Simulation summary

Within DFT-PBE, trigonal intermetallic Ni₂RuAl₃ (#164) is found to have a calculated density of 6.556 g cm⁻³, an average nearest-neighbor distance of 2.526 angstrom, a unit-cell parameter a of 4.143 angstrom, a unit cell dimension c of 5.101 angstrom, a mean bond length at the Ru site for 8-fold coordination of 2.552 angstrom and a mean bond length at the Ni site for 8-fold coordination of 2.537 angstrom.
In5GaPSbAs4 (Cm) was studied in DFT-PBE, where its calculated density equals 5.208 g cm⁻³, its average nearest-neighbor distance equals 2.612 angstrom, its unit-cell parameter a equals 14.41 angstrom, its b lattice parameter equals 4.349 angstrom, its unit cell dimension c equals 12.33 angstrom and its β (conventional cell) equals 115.2 deg.
GaAl5P6 (Pmm2) was studied in DFT-PBE, where its calculated density equals 2.590 g cm⁻³, its average nearest-neighbor distance equals 2.383 angstrom, its unit-cell parameter a equals 3.896 angstrom, its b lattice parameter equals 11.69 angstrom, its unit cell dimension c equals 5.500 angstrom and its mean bond length at the P site for 4-fold coordination equals 2.384 angstrom.
orthorhombic ordered Al₀.₇₅Ga₀.₂₅Sb₀.₅As₀.₅ (#35) was studied in DFT-PBEsol, where its calculated density equals 4.360 g cm⁻³, its average nearest-neighbor distance equals 2.528 angstrom, its unit-cell parameter a equals 8.363 angstrom, its b lattice parameter equals 8.365 angstrom, its unit cell dimension c equals 5.924 angstrom and its mean bond length at the Sb site for 4-fold coordination equals 2.628 angstrom.
Within DFT-PBE, orthorhombic InBAsP (#24) is found to have a calculated density of 4.954 g cm⁻³, an average nearest-neighbor distance of 2.217 angstrom, a unit-cell parameter a of 5.204 angstrom, a b lattice parameter of 5.226 angstrom, a unit cell dimension c of 11.42 angstrom and a mean bond length at the As site for 2-fold coordination of 2.224 angstrom.
Sr2HfTiO6 (I4/m) was studied in DFT-PBE, where its calculated density equals 6.329 g cm⁻³, its average nearest-neighbor distance equals 2.123 angstrom, its unit-cell parameter a equals 5.670 angstrom, its unit cell dimension c equals 8.121 angstrom, its mean bond length at the Ti site for 6-fold coordination equals 1.982 angstrom and its mean bond length at the Hf site for 6-fold coordination equals 2.078 angstrom.
monoclinic Li₂AsPSe₄ (#8) was studied in DFT-PBEsol, where its calculated density equals 4.513 g cm⁻³, its average nearest-neighbor distance equals 2.410 angstrom, its mean bond length at the As site for 3-fold coordination equals 2.541 angstrom and its mean bond length at the P site for 3-fold coordination equals 2.342 angstrom.
ZrGeO4 (P21/c) was studied in DFT-PBEsol, where its calculated density equals 6.189 g cm⁻³, its average nearest-neighbor distance equals 1.900 angstrom, its unit-cell parameter a equals 4.979 angstrom, its b lattice parameter equals 4.911 angstrom, its unit cell dimension c equals 5.050 angstrom and its β (conventional cell) equals 98.01 deg.
Within DFT-PBEsol, triclinic InGa₂Al₃As₄P₂ (#1) is found to have a calculated density of 4.234 g cm⁻³, an average nearest-neighbor distance of 2.418 angstrom, a unit-cell parameter a of 8.013 angstrom, a b lattice parameter of 8.014 angstrom, a unit cell dimension c of 10.61 angstrom and a mean bond length at the As site for 4-fold coordination of 2.475 angstrom.
monoclinic ordered Sn₀.₇₅Si₀.₂₅O₂ (#12) was studied in DFT-PBEsol, where its calculated density equals 6.444 g cm⁻³, its average nearest-neighbor distance equals 1.903 angstrom, its unit-cell parameter a equals 9.125 angstrom, its b lattice parameter equals 6.181 angstrom, its unit cell dimension c equals 4.680 angstrom and its β (conventional cell) equals 90.08 deg.
rhombohedral RbKSn₂O₃ (rubidium potassium tin oxide) (#166) was studied in DFT-PBE, where its calculated density equals 4.142 g cm⁻³, its average nearest-neighbor distance equals 2.365 angstrom, its unit-cell parameter a equals 6.217 angstrom, its unit cell dimension c equals 14.73 angstrom, its mean bond length at the K site for 6-fold coordination equals 3.041 angstrom and its mean bond length at the Rb site for 6-fold coordination equals 3.109 angstrom.
Within DFT (LDA), monoclinic InGa₄AlSb₆ (indium gallium aluminum antimonide) (#6) is found to have a calculated density of 5.513 g cm⁻³, an average nearest-neighbor distance of 2.635 angstrom, a unit-cell parameter a of 7.504 angstrom, a b lattice parameter of 4.355 angstrom, a unit cell dimension c of 10.61 angstrom and a β (conventional cell) of 90.05 deg.
rhombohedral ordered Sn₀.₁₂₅Ge₀.₃₇₅Si₀.₅C (#160) was studied in DFT-PBEsol, where its calculated density equals 4.884 g cm⁻³, its average nearest-neighbor distance equals 1.914 angstrom, its unit-cell parameter a equals 6.397 angstrom, its unit cell dimension c equals 15.69 angstrom, its mean bond length at the Sn site for 4-fold coordination equals 2.081 angstrom and its mean bond length at the Ge site for 4-fold coordination equals 1.971 angstrom.
tetragonal CsKAgBiI₄Br₂ (#119) was studied in DFT-PBEsol, where its calculated density equals 4.846 g cm⁻³, its average nearest-neighbor distance equals 3.089 angstrom, its unit-cell parameter a equals 8.418 angstrom, its unit cell dimension c equals 11.18 angstrom, its mean bond length at the Br site for 2-fold coordination equals 2.795 angstrom and its mean bond length at the I site for 2-fold coordination equals 2.976 angstrom.
monoclinic Lu₂GeSiO₇ (#8) was studied in DFT (r2SCAN), where its calculated density equals 6.466 g cm⁻³, its average nearest-neighbor distance equals 1.772 angstrom, its unit-cell parameter a equals 6.828 angstrom, its b lattice parameter equals 8.931 angstrom, its unit cell dimension c equals 4.847 angstrom and its β (conventional cell) equals 102.1 deg.
rhombohedral Ca₆CoNiTi₂O₁₂ (#155) was studied in DFT-PBEsol, where its calculated density equals 4.174 g cm⁻³, its average nearest-neighbor distance equals 2.061 angstrom, its unit-cell parameter a equals 9.212 angstrom, its unit cell dimension c equals 10.49 angstrom, its mean bond length at the Ni site for 6-fold coordination equals 2.142 angstrom and its mean bond length at the Co site for 6-fold coordination equals 2.133 angstrom.